Simulation summary

HSE06 on r²SCAN geometries gives an O atom (bonded to 2 In and 1 Zn; 3.36 Å from the defect) at interstitial H (charge -1; as a hydroxyl; nearest metals Ga at 2.5 Å, In at 2.7 Å, Zn at 3.0 Å, In at 3.4 Å and In at 3.5 Å) in a-InGaZnO4 model prepared by cooling at 270 K/ps (remark: such values missed their lab check; a learned potential made the glass; it may ionize in a larger cell; metals trap two of the electrons, and in HSE06 such forms are almost never as stable as charge +1) a ¹⁷O quadrupolar coupling constant C_Q of 5.90 MHz. LAK on r²SCAN geometries gives an O atom (bonded to 3 In and 1 Zn at 1.97 to 2.33 Å) in a-InGaZnO (In:Ga:Zn = 4:1:1) (sample 1, generated by quenching, no defect introduced) (remark: such values missed their lab check; a learned potential made the glass) a ¹⁷O quadrupolar coupling constant C_Q of -3.26 MHz. HSE06 on r²SCAN geometries gives an O atom (neighbours Ga at 1.97 Å (which has 5 O), Zn at 2.06 Å (5 O), In at 2.11 Å (5 O), In at 2.24 Å (6 O); 2.59 Å from the defect) at an O vacancy (charge 0; the missing O was bonded to 3 In and 1 Zn; nearest metals In at 1.5 Å, Zn at 1.8 Å, In at 2.3 Å, In at 2.9 Å and Zn at 3.3 Å) in a-InGaZnO (In:Ga:Zn = 5:1:6) (remark: such values missed their lab check; a learned potential made the glass) a ¹⁷O quadrupolar coupling constant C_Q of -2.44 MHz and a quadrupole asymmetry parameter η of 0.84. LAK on r²SCAN geometries predicts that an O atom (bonded to 3 Ga; 2.85 Å from the defect) at interstitial H (charge +1; as a hydroxyl; nearest metals Ga at 2.4 Å, Ga at 2.6 Å, Zn at 2.6 Å, Zn at 2.6 Å and Zn at 2.6 Å) in amorphous Ga-Zn-O with Ga:Zn = 1:1 (remark: such values missed their lab check; a learned potential made the glass; includes a lasting rearrangement of the glass) has a ¹⁷O quadrupolar coupling constant C_Q of 5.12 MHz. r²SCAN gives an O atom (bonded to 4 In; 2.40 Å from the defect) at an O vacancy holding one H (charge +1; as H on metal; the missing O was bonded to 3 In; nearest metals In at 2.0 Å, In at 2.5 Å, Zn at 2.8 Å, In at 2.9 Å and In at 3.3 Å) in a-InGaZnO (In:Ga:Zn = 4:2:3) (remark: such values missed their lab check; a learned potential made the glass) a ¹⁷O quadrupolar coupling constant C_Q of 2.79 MHz and a quadrupole asymmetry parameter η of 0.74. r²SCAN with semicore states predicts that an O atom (bonded to 1 In and 2 Ga at 1.83 to 2.07 Å) in a-InGaZnO (In:Ga:Zn = 3:1:1) (sample 3, generated by quenching, no defect introduced) (remark: such values missed their lab check; a learned potential made the glass) has a ¹⁷O quadrupolar coupling constant C_Q of 4.71 MHz. HSE06 on r²SCAN geometries gives an O atom (bonded to 1 In and 2 Ga; 3.27 Å from the defect) at an O vacancy (charge +2; the missing O was bonded to 2 In and 1 Ga; nearest metals In at 2.1 Å, Ga at 2.4 Å, In at 2.8 Å, In at 3.1 Å and In at 3.5 Å) in amorphous In-Ga-O with In:Ga = 3:1 (remark: such values missed their lab check; a learned potential made the glass; includes a lasting rearrangement of the glass) a ¹⁷O quadrupolar coupling constant C_Q of 5.26 MHz. r²SCAN predicts that an O atom (neighbours Ga at 1.91 Å (which has 5 O), Ga at 1.92 Å (5 O), Zn at 2.02 Å (5 O); 2.94 Å from the defect) at an O vacancy (charge 0; the missing O was bonded to 2 Ga and 2 Zn; nearest metals Ga at 1.5 Å, Ga at 1.7 Å, Zn at 2.5 Å, Zn at 2.6 Å and Ga at 3.3 Å) in amorphous Ga-Zn-O with Ga:Zn = 5:1 (remark: such values missed their lab check; a learned potential made the glass) has a ¹⁷O quadrupolar coupling constant C_Q of -2.29 MHz and a quadrupole asymmetry parameter η of 0.23. r²SCAN predicts that an O atom (bonded to 2 In, 1 Ga and 1 Zn; 3.43 Å from the defect) at an O vacancy (charge 0; the missing O was bonded to 3 In; nearest metals In at 1.3 Å, In at 1.9 Å, In at 2.6 Å, In at 3.6 Å and Zn at 3.8 Å) in a-InGaZnO (In:Ga:Zn = 3:1:2) (remark: such values missed their lab check; a learned potential made the glass) has a ¹⁷O quadrupolar coupling constant C_Q of -3.85 MHz and a quadrupole asymmetry parameter η of 0.74. HSE06 on r²SCAN geometries gives an O atom (bonded to 3 In; 3.46 Å from the defect) at an O vacancy (charge +2; the missing O was bonded to 3 In; nearest metals In at 2.1 Å, In at 2.3 Å, In at 2.5 Å, In at 2.9 Å and In at 3.4 Å) in amorphous In-Ga-Zn oxide (In:Ga:Zn = 10:1:1) (remark: such values missed their lab check; a learned potential made the glass) a ¹⁷O quadrupolar coupling constant C_Q of 5.55 MHz.